Computed values

- ordered Ta₀.₅Nb₀.₅Ru₃ (space group No. 123), neutral Nb vacancy, 32-atom host supercell, chemical potentials taken from the elemental phases: DFT-PBEsol formation enthalpy 4.7 eV
- Ta₅Zr₂C₇ (space group No. 2), neutral C vacancy (site 1 of 4), 28-atom host supercell, chemical potentials taken from the elemental phases: PET-OMat-S (machine-learned potential) formation enthalpy 0.6 eV